AsGeNi₆ (space group P4/mmm), on the lattice of Ni6SnAs by rev-vdW-DF2 => near-Fermi-level density of states (DOS, window half-width ≈ 0.2 eV) 0.715 states/eV per atom
Ni₂YZn₄ (space group I4/mmm) by HISS => near-Fermi-level density of states (DOS, window half-width ≈ 0.2 eV) 0.354 states/eV per atom
CdCu (space group P6̄m2) by LDA => near-Fermi-level density of states (DOS, window half-width ≈ 0.2 eV) 0.299 states/eV per atom, ⟨vF⟩ 11.81 10⁵ m/s
CaAuAs (space group I41md) by GGA-PBEsol => near-Fermi-level density of states (DOS, window half-width ≈ 0.2 eV) 0.327 states/eV per atom, relative energy E_rel (reference: P63mc structure) 75.38 meV atom⁻¹
BaSrZrNbO6 (space group F-43m) by r²SCAN => near-Fermi-level density of states (DOS, window half-width ≈ 0.2 eV) 0.217 states/eV per atom
Ge₂HfNb₂Zr (space group I4mm) by GGA-PBEsol => near-Fermi-level density of states (DOS, window half-width ≈ 0.2 eV) 0.466 states/eV per atom, shear modulus (VRH average) 65.40 GPa, aggregate Young's modulus Y (VRH) 172.6 GPa, C11 203.9 GPa, C12 174.4 GPa, C13 90.22 GPa
CuO (space group F-43m), +1.2% uniaxial strain along [110] by LDA => near-Fermi-level density of states (DOS, window half-width ≈ 0.2 eV) 1.115 states/eV per atom, ⟨vF⟩ 2.928 10⁵ m/s, energy relative to the unstrained structure 0.224 meV atom⁻¹, applied uniaxial stress (σ > 0 for tension) 0.627 GPa
Hf₃SSe₂Te₃ (space group P3m1), -4.5% biaxial strain in the (0001) plane by r2SCAN+D3(BJ) => near-Fermi-level density of states (DOS, window half-width ≈ 0.2 eV) 0.245 states/eV per atom, energy relative to the unstrained structure 42.85 meV atom⁻¹, average in-plane stress (σxx + σyy)/2 (tensile > 0) -6.190 GPa
ordered Sc₂In₀.₅Al₀.₅ (space group P6̄m2), +1.5% shear strain between [0001] and [1-100] by r²SCAN => near-Fermi-level density of states (DOS, window half-width ≈ 0.2 eV) 1.259 states/eV per atom, energy relative to the unstrained structure 0.772 meV atom⁻¹, tangential stress 0.746 GPa
AuCuSn (space group I4/mmm) by vdW-DF3-opt2 => near-Fermi-level density of states (DOS, window half-width ≈ 0.2 eV) 0.302 states/eV per atom
CuGeY (space group P6₃mc) by r²SCAN (remark: doubtful) => near-Fermi-level density of states (DOS, window half-width ≈ 0.2 eV) 0.347 states/eV per atom, shear modulus (VRH average) 60.69 GPa, aggregate Young's modulus Y (VRH) 150.4 GPa, C11 211.8 GPa, C12 58.52 GPa, C13 61.63 GPa
AlSc2Hf (space group P4/mmm) by HSE06 => near-Fermi-level density of states (DOS, window half-width ≈ 0.2 eV) 0.690 states/eV per atom, ⟨vF⟩ 3.826 10⁵ m/s
Cd₃Nb (space group Pm3̄m), on the lattice of NbIr3 by r²SCAN => near-Fermi-level density of states (DOS, window half-width ≈ 0.2 eV) 0.292 states/eV per atom, ⟨vF⟩ 6.202 10⁵ m/s, direction-averaged ωp 4.721 eV, ρ0λ averaged over transport directions 15.48 10⁻¹⁶ Ω m²
CaAuGe (space group P63/mmc) by HISS+SOC => near-Fermi-level density of states (DOS, window half-width ≈ 0.2 eV) 0.533 states/eV per atom
AuGeLa₂ (space group Fm3̄m), on the lattice of La2ZnGe by HISS+SOC => near-Fermi-level density of states (DOS, window half-width ≈ 0.2 eV) 0.980 states/eV per atom, ⟨vF⟩ 2.653 10⁵ m/s
CSiSnTi (space group R3m) by TM => near-Fermi-level density of states (DOS, window half-width ≈ 0.2 eV) 0.745 states/eV per atom, ⟨vF⟩ 2.257 10⁵ m/s, DOS spin polarization near EF 8.23 %, maximum spin magnetic moment on a single atom 0.225 μB
CoIn₅Lu (space group P4/mmm) by r2SCAN+rVV10 => near-Fermi-level density of states (DOS, window half-width ≈ 0.2 eV) 0.322 states/eV per atom
TlIrTe2 (space group P-3m1), on the lattice of KIrTe2 by HISS => near-Fermi-level density of states (DOS, window half-width ≈ 0.2 eV) 0.117 states/eV per atom
AgCaGaMg (space group F4̄3m) by MS0 => near-Fermi-level density of states (DOS, window half-width ≈ 0.2 eV) 0.453 states/eV per atom, ⟨vF⟩ 8.149 10⁵ m/s
Ti2ZnNi3Al2 (space group P-4m2) by GGA-PBEsol => near-Fermi-level density of states (DOS, window half-width ≈ 0.2 eV) 0.561 states/eV per atom, shear modulus (VRH average) 65.99 GPa, aggregate Young's modulus Y (VRH) 174.5 GPa, C11 280.3 GPa, C12 73.38 GPa, C13 138.6 GPa
NiGe (space group Pmmn) by LDA => near-Fermi-level density of states (DOS, window half-width ≈ 0.2 eV) 0.320 states/eV per atom, ⟨vF⟩ 5.020 10⁵ m/s
AuTaTi (space group P4/nmm) by HISS+SOC => near-Fermi-level density of states (DOS, window half-width ≈ 0.2 eV) 0.599 states/eV per atom
Mo₂PtTi (space group Ama2) by OFR2 => near-Fermi-level density of states (DOS, window half-width ≈ 0.2 eV) 0.973 states/eV per atom
HfSe₆Sn₂ (space group R3̄), +3.6% uniaxial strain along [11-20], other dimensions held by rev-vdW-DF2 => near-Fermi-level density of states (DOS, window half-width ≈ 0.2 eV) 0.314 states/eV per atom, energy relative to the unstrained structure 9.166 meV atom⁻¹, applied uniaxial stress (σ > 0 for tension) 2.849 GPa
CaYZn₄ (space group Immm) by vdW-DF3-opt2 => near-Fermi-level density of states (DOS, window half-width ≈ 0.2 eV) 0.587 states/eV per atom
AlIr₂YZr (space group I4̄m2), +1.2% uniaxial strain along [001] by HSE06 => near-Fermi-level density of states (DOS, window half-width ≈ 0.2 eV) 0.564 states/eV per atom, energy relative to the unstrained structure 1.294 meV atom⁻¹, applied uniaxial stress (σ > 0 for tension) 1.705 GPa
BiSbSc₂ (space group P6₃/mmc), +0.5% biaxial strain in the (0001) plane by HSE06 => near-Fermi-level density of states (DOS, window half-width ≈ 0.2 eV) 0.142 states/eV per atom, energy relative to the unstrained structure 0.472 meV atom⁻¹, average in-plane stress (σxx + σyy)/2 (tensile > 0) 0.541 GPa
CaMgIn (space group P4/nmm), at 2 GPa by r²SCAN (remark: doubtful) => near-Fermi-level density of states (DOS, window half-width ≈ 0.2 eV) 0.360 states/eV per atom
Cu₂GeS₃ (space group Imm2) by rSCAN => near-Fermi-level density of states (DOS, window half-width ≈ 0.2 eV) 0.061 states/eV per atom
BePbSb₂ (space group I4̄2d), +1% biaxial strain in the (100) plane by r²SCAN => near-Fermi-level density of states (DOS, window half-width ≈ 0.2 eV) 0.099 states/eV per atom, energy relative to the unstrained structure 1.332 meV atom⁻¹, average in-plane stress (σxx + σyy)/2 (tensile > 0) 0.715 GPa
BiLa₂Sb (space group P4/mmm) by HSE06 => near-Fermi-level density of states (DOS, window half-width ≈ 0.2 eV) 0.071 states/eV per atom, shear modulus (VRH average) 32.12 GPa, aggregate Young's modulus Y (VRH) 80.40 GPa, C11 94.39 GPa, C12 51.93 GPa, C13 15.36 GPa
AlCoCuTi (space group F4̄3m), on the lattice of TiIrCoAl by SCAN => near-Fermi-level density of states (DOS, window half-width ≈ 0.2 eV) 0.457 states/eV per atom, ⟨vF⟩ 3.943 10⁵ m/s, DOS spin polarization near EF -41.19 %, maximum spin magnetic moment on a single atom 1.507 μB